Task: estimate the optB88-vdW result for a (10-10) slab of Zr2NbCN2 (P-3m1) (thickness t = 11.1 Å) (remark: doubtful: it includes the strain energy of another functional's geometry).
Answer: surface energy γ 2.68 J/m^2

Task: estimate the HSE06 result for a sheet of ZnPS3.
Answer: ionization potential 7.16 eV

Q: What does vdW-DF-C09 give for the (11-20) surface of KOsF6 (R-3) (3.8 Å film)?
A: The ionization potential is 6.86 eV.

Task: estimate the r2SCAN result for Fe2CoPt3Ni2 (Pmmm).
Answer: lattice constant a 3.618 angstrom, cell length b 3.801 angstrom and cell parameter along the c axis 7.514 angstrom

Q: What does SevenNet-l3i5 (machine-learned potential) give for a neutral Ge vacancy (6-fold site) in CdZnGeO4 (Cm) (28-site supercell, all Δμ = 0 relative to the elemental phases)?
A: The E_form is 9.16 eV.

Q: What does r2SCAN give for Ir substituting for Nb in Ba2LaNbO6 (C2/m) (1 in 4)?
A: The calculated gap between the highest occupied and lowest unoccupied levels is 0.465 eV.

Task: estimate the SevenNet-l3i5 (machine-learned potential) result for a N atom occupying an O lattice site (site 3 of 3) in Na2TeO3 (P21/c) (on 1 of 24 sublattice sites).
Answer: substitution energy 4.43 eV

Q: What does r2SCAN give for a neutral Pt-on-Nb antisite in NbPt5Pd2 (I4/mmm) (32 atoms/cell)?
A: The D(E) averaged from about 0.4 eV below to about 0.4 eV above EF is 0.944 states/eV per atom.

Task: estimate the r2SCAN result for a neutral Fe vacancy in Fe2CoSnN (P4/mmm) (30-site supercell, all Δμ = 0 relative to the elemental phases) (remark: doubtful).
Answer: E_form -0.01 eV

Q: What does optB88-vdW give for Se substituting for N (site 4 of 4) in HfZr7N8 (C2/m) (1 in 24)?
A: The D(E) averaged from about 0.4 eV below to about 0.4 eV above EF is 0.339 states/eV per atom.

Task: estimate the PBEsol result for Sn substituting for Cr (site 1 of 2) in MnCr2TiSe6 (R3) (1 in 6).
Answer: total spin moment per cell 0.996 μ_B and largest on-site spin moment 3.654 μ_B

Task: estimate the r2SCAN result for Ir2ZnGa (P4/mmm).
Answer: D(E) averaged from about 0.2 eV below to about 0.2 eV above EF 0.199 states/eV per atom and mean Fermi speed 10.80 10⁵ m/s